First-principles data

tetragonal BaLaS2F (P4/nmm, No. 129) was studied in PET-OMat-S (machine-learned potential) (remark: without LO-TO splitting), where its maximum zone-center phonon frequency (no LO-TO splitting) equals 353 1/cm. LuTaS4 (C2/c) (+1.5% uniaxial strain along [001]) was studied in HSE12+SOC (remark: without LO-TO splitting), where its maximum zone-center phonon frequency (no LO-TO splitting) equals 446 1/cm.